Calculated properties

Cs₂NaTiCl₆, (110) film, about 11 Å thick, with I for the outermost Cl by PBEsol -> net spin moment 0.1 μB per atom
CoAlGe(100) surface (P4/nmm), 9.7 Å film by SOGGA -> net spin moment 0.0 μB per atom
CaCo₄As₂, (100) film, about 14 Å thick (on the ordered crystal's own axes), with P for the outermost As by HSE06 (remark: doubtful: the cells may be in different spin or electronic states, so their differences needn't come from the stated change) -> net spin moment 1.0 μB per atom
KPrTe2 (R-3m) by PBEsol -> net spin moment 0.5 μB per atom
Cr₃Pd₇ (C2/m) by r2SCAN+rVV10 (remark: not the ground state) -> net spin moment 1.1 μB per atom
BaTiNiAs2, (100) film, about 12 Å thick, with Hf for the outermost Ti by r2SCAN -> net spin moment 0.1 μB per atom
MoSn₄S₁₀ (C2/m) by rVV10 -> net spin moment 0.1 μB per atom
Rh2Ni (Pmmn) by PBEsol -> net spin moment 0.3 μB per atom
MnGa12 (Im-3) by MVS -> net spin moment 0.2 μB per atom
Nb3TaCo4Si4 (Pmm2) by HSE06 -> net spin moment 0.7 μB per atom
AuCoF6 (P-1) by HSE12 -> net spin moment 0.5 μB per atom
BaEu₂NiO₅(100) surface (Immm), 5.7 Å film by PBEsol -> net spin moment 1.5 μB per atom
AgCuAsO₄ (I4̄) by N12-SX -> net spin moment 0.1 μB per atom
Hf2TiCrN4 (I-4m2), (100) surface, 10.9 Å film by WC -> net spin moment 0.3 μB per atom
BaCoSi (P4/nmm) by r2SCAN -> net spin moment 0.1 μB per atom
thortveitite-type manganese(II) diarsenate by r2SCAN+rVV10 (remark: not the ground state) -> net spin moment 0.9 μB per atom
Fe₂Sn₃Pb (Fmm2) by r2SCAN -> net spin moment 0.8 μB per atom
Cr₄AuGaC₂(112̄0) surface (P6̄m2), 4.3 Å film by PBEsol -> net spin moment 0.4 μB per atom
Zr5RuCo4 (P4/mmm), (110) surface, 4.5 Å film by r2SCAN -> net spin moment 0.0 μB per atom
scheelite-type europium(III) vanadate by MS1 -> net spin moment 1.0 μB per atom
NpOS (P4/nmm), (100) surface, 3.7 Å film by r2SCAN -> net spin moment 1.0 μB per atom
Co₅CuGa₄(110) surface (P4/mmm), 8.0 Å film by r2SCAN -> net spin moment 0.7 μB per atom
WV₂O₆ (P4₂/mnm) by r2SCAN -> net spin moment 0.4 μB per atom
Sr2CoReO6 (P21/c), (010) surface, 8.3 Å film by r2SCAN (remark: not the ground state; doubtful) -> net spin moment 0.3 μB per atom
SmMoO4 (I41/amd) by PBEsol -> net spin moment 1.0 μB per atom
KIrF6 (R-3m), (11-20) surface, 11.4 Å film by PBEsol -> net spin moment 0.2 μB per atom
KMnCl₃ (potassium manganese trichloride) (P4/mbm), (100) face, 6.9 Å film by HSE03 (remark: not the ground state) -> net spin moment 1.0 μB per atom
Fe₃Al₂ (Fdd2) by r2SCAN -> net spin moment 1.4 μB per atom
FeMoO₄Cl (P4/nmm), sheet, 1 layer by PBEsol+SOC (remark: not the ground state) -> net spin moment 0.7 μB per atom
V₂MoO₆(001) surface (P4₂/mnm), 12.3 Å film by PBEsol -> net spin moment 0.1 μB per atom
K₂CuO₂, (110) film, about 11 Å thick (on the ordered crystal's own axes), with Ni for the outermost Cu by LDA (remark: doubtful: the run may have ended in a false, metastable or unconverged electronic or spin state) -> net spin moment 0.2 μB per atom
CdCoOS, (100) film, about 11 Å thick (on the ordered crystal's own axes), with Zn for the outermost Cd by HSE06 (remark: doubtful: the cells may differ in a second way, such as a distortion that only some of them made, so their differences needn't come from the stated change) -> net spin moment 0.4 μB per atom